Calculated properties

α-cristobalite SiO2(101) with 4.9 single silanols per nm², band of the Si-O stretch of OH bonded to Si (mixed with the bend of OH bonded to Si; motion of the slab's own bonds; 4 modes per cell) at the reacting site before the step O-H* + RuCp2 → O-Ru(C5H5)* + CpH, 1.6 nm² cell / PBEsol (remark: not checked against measurements; rough, from few k-points) / infrared intensity (per cell, summed over both in-plane directions): 610 km/mol
clean Si(111)-2×2 with adatoms, band of the Si-H stretch of SiH bonded to four Si (one mode per cell) at the reacting site after the step Si2H6(g) → Si2H5* + H* (at an adatom and the nearest rest atom (bare Si and bare Si)), 1.5 nm² cell / rev-vdW-DF2 (remark: not checked against measurements; the product may have lower forms) / infrared intensity (per cell, field normal to the surface): 45 km/mol